DFT results

Compound  Symmetry  Case  Theory  Remark  Shortest interatomic distance from Ca in the bulk crystal (charge state +2) [Å]  Löwdin atomic charge on Ca in the bulk (q = +2) [e]
Si  Fd-3m, #227  interstitial Ca at the Lomer edge dislocation, Burgers vector 1/2⟨110⟩, line along ⟨110⟩, glide plane (001), core structure: 5/7 ring, one defect per 15.4 Å of line  r2SCAN  the crystal between the cell's cores is strongly sheared  2.58  1.78